First-principles data

| compound | space group | system | functional | Bader charge of O (ground state) [e] | change in the Bader charge of O (from the perfect crystal) [e] |
|---|---|---|---|---|---|
| alpha-quartz SiO₂ | P3₂21 | (V_O–V_Si) defect complex, charge -2, atom: O with 1 Si at 1.54 Å, 1.8 Å from the defect | r2SCAN meta-GGA | -1.55 | 0.07 |